{"compound": "Cu6Th5", "space_group": "Cmmm", "system": "(131) facet", "method": "r2SCAN meta-GGA", "surface energy [J/m2]": 1.23}
{"compound": "NiZr2", "space_group": "I4/mmm", "method": "r2SCAN meta-GGA", "width of the hyperbolic range of photon energy [eV]": 0.00, "chroma C*": 4, "lightness L*": 81, "redness a*": 0.00, "yellowness b*": 4, "least plasma energy over polarisations [eV]": 3.71}
{"compound": "InNi5La", "space_group": "P63/mmc", "method": "r2SCAN meta-GGA", "volume [Å³/atom]": 14.8}
{"compound": "FeBa2TlO5", "space_group": "Cmc21", "method": "r2SCAN+U", "shear modulus [GPa]": 25, "Young's modulus [GPa]": 67}
{"compound": "Ba3TaO6", "space_group": "C2/m", "method": "r2SCAN meta-GGA", "volume [Å³/atom]": 17.5}
{"compound": "SrLaMgTaO6", "space_group": "Pc", "system": "(110) surface", "method": "r2SCAN meta-GGA", "surface energy [J/m2]": 1.45}
{"compound": "Pd4CaTe2", "space_group": "P42/mnm", "method": "r2SCAN, for the best-conducting or the mean polarisation", "remark": "above a zero of ε1 at 1.75 eV that is too damped to count", "energy of the lowest plasmon for the best-conducting or the mean polarisation [eV]": 14.36}
{"compound": "BiPtTe", "space_group": "Pmn21", "method": "r2SCAN+rVV10", "bulk modulus [GPa]": 97}